First-principles data

Crystal & Symmetry & System & Theory & Remark & Result \\
\hline
CaF2 & Fm-3m & Li on Ca's site & DD-RSH-CAM & - & Li–F nearest-neighbour bond length for charge +1 1.81 angstrom; displacement of Li from the lattice site in charge state +1 0.93 angstrom; Li–F nearest-neighbour bond length for charge 0 1.87 angstrom; displacement of Li from the lattice site in charge state 0 0.78 angstrom; Li–F nearest-neighbour bond length for charge -1 2.04 angstrom; displacement of Li from the lattice site in charge state -1 0.65 angstrom \\
RuAl & Pm-3m & Cu migration by the vacancy mechanism, on Ru's site, paired with a vacancy of Ru & PBEsol on r²SCAN geometries & the same calculation in r2SCAN missed its lab check; an upper bound & activation energy of diffusion at a fixed vacancy concentration 2.30 eV \\
amorphous SiO$_2$ with 4.1 OH/nm² & - & reaction O-H* + HfCp(NMe2)3 → O-Hf(C5H5)(NMe2)2* + HNMe2 (HfCp(NMe2)3 = (cyclopentadienyl)tris(dimethylamido)hafnium) at a full inhibitor layer of butanoic acid (bound by nPrCOOH + OH* → C4H7O2* + H2O; 3.4 per nm²), less one molecule per cell,, 1.45 nm² periodic slab, gas held at 10 Pa & transition-state theory on rev-vdW-DF2//r²SCAN+rVV10 & not checked against measurements; from a constrained structure, not a true saddle; one patch of a glass that a learned potential made; the slab has a lower form; with estimated vibrations & base-10 logarithm of the unimolecular rate constant from the adsorbed state in s⁻¹ at 250 °C 11.5; log10 of the reverse rate constant in s⁻¹ at 250 °C 7.3; log10 of the fraction of impinging molecules that react at 250 °C 0.0 \\
amorphous 2:1:3 indium-gallium-zinc oxide & - & O atom (bonded to 1 In and 3 Zn; 2.67 Å from the defect) at an O vacancy holding one H (charge +1; as H on metal; the missing O was bonded to 2 In and 2 Zn; nearest metals In at 1.9 Å, Zn at 1.9 Å, In at 2.4 Å, Zn at 2.4 Å and Zn at 3.7 Å) & r2SCAN & not checked against measurements; a learned potential made the glass; without the cell's charged background, about 0.2 eV higher per unit of positive charge; with the core hole its sign may differ & O 1s binding energy shift in the initial-state approximation, relative to the O mean in the pristine film 0.48 eV; ΔE$_B$(O 1s, initial state) with respect to the same site in the defect-free cell 0.34 eV \\
otherwise hydrogen-terminated 4H-SiC(11$\bar{2}$0) surface & - & band of the Si-H stretch of SiH bonded to three C (the higher in wavenumber of 2 such; 2 modes per cell) at the reacting site after the step SiH4(g) → SiH3* + H* (at two bonded surface atoms (bare Si and bare C)), slab model with a cell area of 1.1 nm² & r²SCAN+rVV10 & not checked against measurements; the product may have lower forms & I$_{IR}$ per cell (E ⊥ surface) 15 km/mol \\
adsorbate-free Rh (111) facet & - & surface Rh atom (bonded to 9 Rh, and to Si of the adsorbate; level with the adsorbate-free surface's top heavy atom) beside intact adsorbed SiH(NMe2)3, surface coverage 1.01 nm⁻² & r²SCAN ΔSCF on r²SCAN+rVV10 geometries & its lab check passed, but had no case like this; partly dissociated, with a bond stretched by over 18%; at best metastable, as a reacted form is lower & Rh 3d5/2 core-level binding energy relative to E$_F$ (calibrated against one experimental peak) 307.07 eV; ΔBE(Rh 3d5/2) vs. the substrate peak -0.15 eV; initial-state component of the Rh 3d5/2 binding energy shift with respect to the substrate line -0.43 eV; final-state contribution to the Rh 3d5/2 core-level shift relative to the substrate peak 0.28 eV \\
decomposition of adsorbed Ti(HCl)(NH)Cl to adsorbed Ti(NH)Cl and adsorbed HCl on N/Ti-terminated TiN(100) & - & - & harmonic transition-state theory on rev-vdW-DF2 & this method missed its lab check on barriers; freeing the products takes more than this barrier; a reactant or product has no intact minimum & log10 k$_{fwd}$ (s⁻¹) at 200 °C 12.0; log10 k$_{fwd}$ (s⁻¹) at 300 °C 12.1; log10 k$_{fwd}$ (s⁻¹) at 400 °C 12.2 \\
interstitially incorporated Cu in amorphous Ta$_4$N$_5$ & - & initially placed in the largest voids and relaxed, averaged over sites & r2SCAN & not checked against measurements; a learned potential made the glass; the glass settled further at some sites & insertion energy relative to bulk Cu 0.99 eV \\
bare (110) face of molybdenum & - & MoO2Cl2 adsorbed on a full inhibitor layer of butanal (bound by butanal → C4H7O* + ½ H2; 5.9 per nm²), less one molecule per cell,, 1.54 nm² periodic slab model & transition-state theory on rev-vdW-DF2//r²SCAN+rVV10 & not checked against measurements; the adsorbed precursor is ionized, so this holds only at about one per cell; with estimated vibrations & Arrhenius activation energy of molecular desorption at 400 °C 0.49 eV; log10[k$_{des}$,mol (s⁻¹)] at 250 °C 11.7; log10[k$_{des}$,mol (s⁻¹)] at 400 °C 12.7 \\
wurtzite ZnO with Mg on 50% of the cation sites & - & stress-free, one quasi-random Zn24Mg24O48 cell & PBEsol & not checked against measurements & κ$_⊥$ (static, perpendicular to c, fixed strain) 7.29; clamped static relative permittivity along the c axis 8.43 \\
h-BN-like Al$_{0.75}$Sc$_{0.25}$N with 16.7% Y substitution on the cation sublattice, layers constrained to be planar & - & zero pressure, one Al$_{28}$Sc$_{12}$Y$_8$N$_{48}$ SQS & LDA & not checked against measurements & lattice parameter a 3.486 angstrom; c lattice parameter 4.377 angstrom \\
Ca$_2$Pd$_2$Cd & Immm & r2SCAN-relaxed structure, a < b < c & PBEsol & - & Sharvin conductance per unit area through the (111) plane 0.575 ×10¹⁵ S/m² \\
amorphous Si$_3$N$_4$ with surface densities of 4.3 NH$_2$ and 4.3 NH per nm² & - & reaction [C5HF6O2]* + HfCl4 → Cl* + [C5HF6O2]HfCl3 at a full inhibitor layer of hexafluoroacetylacetone (enol) (bound by Hhfac + NH2* → C5HO2F6* + NH3; 1.7 per nm²), 1.16 nm² periodic slab model & r²SCAN+rVV10 & one patch of a glass that a learned potential made; the slab has a lower form & Bader charge of the reacting Si atom at the transition state 3.07 e; Bader charge of the reacting O atom at the transition state -1.26 e; Bader charge of the reacting Hf atom at the transition state 2.51 e; Bader charge of the reacting Cl atom at the transition state -0.65 e \\
diamond-cubic Ge & Fd-3m & N on Ge's site next to Si on Ge's site, net spin 1 μB at charge 0 and 0 μB at charge -1 & DD-r²SCAN & such values missed their lab check & relaxation energy in charge state 0, from the equilibrium geometry of charge state -1 0.29 eV; Huang–Rhys factor in charge state 0, starting from the geometry of charge state -1 19; effective phonon energy ħΩ in charge state 0, along the 0/-1 configuration coordinate 15 meV; relaxation energy in charge state -1, from the equilibrium geometry of charge state 0 0.27 eV; Huang–Rhys factor in charge state -1, starting from the geometry of charge state 0 18; effective phonon energy ħΩ in charge state -1, along the 0/-1 configuration coordinate 15 meV \\
diamond cubic Si & Fd-3m & interstitial C, charge +1, spin 1/2, about C2v symmetry, nucleus: Si with 1 C at 1.85 Å and 3 Si at 2.34 to 2.45 Å, 1.85 Å from the atom with the most spin, mean of 2 alike & HSE06 & the isotropic part lacks core polarization & weakest principal silicon-29 hyperfine coupling 31.3 MHz; ²⁹Si A-tensor principal component of second-largest magnitude 31.8 MHz; ²⁹Si A-tensor eigenvalue of greatest magnitude 32.8 MHz \\
the aqueous cleavage of the Ge-H bond of Ge(GeH3)(OH)2-H (a cluster model of germanium) by water & - & 3 further explicit waters, in pure water, associative path & r²SCAN-D4/SMD//B3LYP-D4 & this method missed its lab check; in ωB97M-V/SMD it lies below a neighboring minimum, so is no barrier from that side & Gibbs free energy of the first transition state (Ge-O bond formation and 2 H transfers) relative to the separated reactants at 25 °C 74.8 kJ/mol \\
AlSb & F-43m & Ti on Al's site & r²SCAN+rVV10 with HSE06 band edges & spin-orbit coupling matters here, and is left out; less sure for a partly filled d or f shell; this method missed its lab check & trap level E$_t$ − E$_v$ (0/+) 0.51 eV; donor ionization energy (0/+) 1.25 eV; acceptor ionization energy (−/0) 1.10 eV; trap depth E$_c$ − E$_t$ (−/0) 0.66 eV \\
Al$_3$Sc (scandium trialuminide) & Pm$\bar{3}$m & helium trapped by the aluminum vacancy, He coordination: 8 Al + 4 Sc & r2SCAN & rough, from a coarse k-mesh & Ω$_{rel}$ 4.5 Å³ \\
m-HfO$_2$ (001) slab in vacuum (P21/c, 6 cation layers) & - & 2×1 cell, bare, doped with 2 N for O and 1 O vacancy per 53 Å² cell, dopants in the second cation layer & PBEsol on r²SCAN+rVV10 geometries & not checked against measurements & energy to dissolve nitrogen, consuming NH$_3$ and producing H$_2$O 3.032 eV per N; change in vacuum-level offset upon doping (face nearer the dopants minus far face) -0.16 eV \\
the aqueous reaction CH3COOH + Ta(O)(OH)2(OTa(O)(OH)2) → Ta(O)(OH)2(OC(O)(CH3)) + Ta(O)(OH)3 & - & undissociated molecules at 1 mol/L in pure water, no explicit solvent & r²SCAN-D4/SMD//B3LYP-D4 & checked against only a few measurements & Gibbs free energy change for the reaction at 25 °C 27.5 kJ/mol \\
Al-terminated CsCl-type RhAl(111) with a flat, clean surface & - & primitive surface cell & r2SCAN & not checked against measurements & electron band-switching probability on reflection 0.03 \\
zinc-blende gallium monoarsenide & - & interstitial aluminum atom ($\mathrm{Al_{i}}$) & r2SCAN & - & Al–As nearest-neighbour bond length for charge +3 2.45 angstrom \\
Cu2O(100) with 5.6 bridging OH per nm² (a model of copper's native oxide) & - & reaction HfCp2Cl2 → Hf(C5H5)2Cl* + Cl* (HfCp2Cl2 = dichlorobis(cyclopentadienyl)hafnium), 1.43 nm² cell, gas at 10 Pa & transition-state theory on HSE06-D3(BJ)//r²SCAN+rVV10 & r2SCAN+rVV10 missed its lab check on sticking probabilities; the product can fall back, so it assumes a further step that takes 1 s; with estimated vibrations & log10 of the site-normalised net rate (s⁻¹) at 150 °C, parallel reactions not considered 0.8; log10 of the site-normalised net rate (s⁻¹) at 250 °C, parallel reactions not considered -0.9; log10 of the site-normalised net rate (s⁻¹) at 350 °C, parallel reactions not considered -3.2; log10 of the site-normalised net rate (s⁻¹) at 450 °C, parallel reactions not considered -4.8 \\
polar o-ZrO$_2$ with 3.12% of the cations replaced by Mg and 1.56% of the O sites left vacant as compensation & - & single-domain (111) epitaxial film at +3% in-plane biaxial strain, single Zr$_{31}$MgO$_{63}$ SQS, 1 ∥ long axis, 3 ∥ polarization defined relative to the fluorite phase & r²SCAN+rVV10 & not checked against measurements; the polar phase is strongly distorted & C$_{44}$ 62 GPa; C$_{55}$ 10 GPa; C$_{66}$ 62 GPa \\
bare (0001) face of ruthenium & - & reaction Hf(NMe2)4 → C8H23HfN4* + H* (by C-H scission; Hf(NMe2)4 = tetrakis(dimethylamido)hafnium) at a full inhibitor layer of benzenethiol (bound by PhSH → C6H5* + S* + ½ H2; 1.9 per nm²), less one molecule per cell,, 1.57 nm² periodic slab, gas held at 10 Pa & transition-state theory on r²SCAN+rVV10 & not checked against measurements; with estimated vibrations & Arrhenius activation energy of the reaction from the adsorbed state at 250 °C 0.49 eV; log10 of the first-order pre-exponential factor for reaction of the adsorbed species in s⁻¹ at 250 °C 13.1; base-10 logarithm of the unimolecular rate constant from the adsorbed state in s⁻¹ at 250 °C 8.4; log10 of the reverse rate constant in s⁻¹ at 250 °C 3.5; log10 of the fraction of impinging molecules that react at 250 °C 0.0 \\
gaseous Fe(CO)4⁺ & - & doublet, cation of: tetracarbonyliron & r²SCAN-D4//ωB97X-D3(BJ) & a ground state's spin is unsure & ΔE$_{el}$(doublet → quartet) 0.50 eV \\
Si-N bond breaking by acid hydrolysis (H$_3$O⁺ in water, Si3N4 cluster model Si(NH$_2$)F$_2$-NHSiH$_3$) & - & 3 additional explicit water molecules, 1 M etchant, associative pathway, not the lowest path found & r²SCAN-D4/SMD//B3LYP-D4 & this method missed its lab check; ωB97M-V's Si-N barriers are far below those from measured etch rates & free energy of activation ΔG$_{act}$ (25 °C, max. rise from reactants or any prior minimum) 39.4 kJ/mol \\
Hf–N bond scission in Hf(OH)$_3$-NHHf(OH)$_3$ (oxidized Hf nitride surface cluster) by aqueous H$_2$O$_2$ with retention of the O–O bond & - & microsolvated by 3 extra waters, 1 mol/L etchant, metal binds the entering ligand first & PBE0-D3(BJ)/SMD//B3LYP-D4 & this method missed its lab check; in ωB97M-V/SMD it lies below a neighboring minimum, so is no barrier from that side; includes the metal's uptake of water; the metal may hold too few waters; forms with a further bridge, which can be much lower, were left out & Gibbs energy change from the separated reactants to transition state 2 (formation of the Hf–O bond accompanied by hydrogen transfer) at 25 °C -153.5 kJ/mol \\
gaseous AlMe(OMe)2 & - & name: dimethoxo(methyl)aluminium & ωB97M-V without VV10//ωB97X-D3(BJ) & - & μ 1.09 D \\
P21/c-phase HfO$_2$ doped with lanthanum (6.25% of cations), with oxygen vacancies on 1.56% of oxygen sites for charge compensation and on another 3.12% without compensation & - & zero pressure, one Hf$_{30}$La$_2$O$_{61}$ SQS & r²SCAN+rVV10 & - & average Bader charge of La 1.94 e; average Bader charge of Hf 2.64 e; average Bader charge of O -1.36 e \\
zinc-blende Si$_{0.5}$Ge$_{0.5}$ & - & substitutional platinum impurity at the silicon site ($\mathrm{Pt_{Si}}$), ordered alloy, total magnetic moment 1 μB for q = -1 and 0 μB for q = -2 & DD-r²SCAN & the same atoms are lower as another defect; the spin is unsure; such values missed their lab check & relaxation energy in charge state -1, from the equilibrium geometry of charge state -2 0.15 eV; Huang–Rhys factor in charge state -1, starting from the geometry of charge state -2 13; effective phonon energy ħΩ in charge state -1, along the -1/-2 configuration coordinate 12 meV; relaxation energy in charge state -2, from the equilibrium geometry of charge state -1 0.11 eV; Huang–Rhys factor in charge state -2, starting from the geometry of charge state -1 11; effective phonon energy ħΩ in charge state -2, along the -1/-2 configuration coordinate 10 meV \\
second transition state in the aqueous cleavage of the Si-N bond of Si(SiH3)(NH2)2-NHSiH3 (a cluster model of silicon-rich nitride) by OH⁻ & - & 3 further explicit waters, etchant at 1 mol/L, associative path; at this point: Si-N breaks and H transfer & B3LYP-D4/C-PCM & - & length of the Si–N bond to the leaving group 2.015 angstrom; imaginary frequency magnitude 1075 cm⁻¹ \\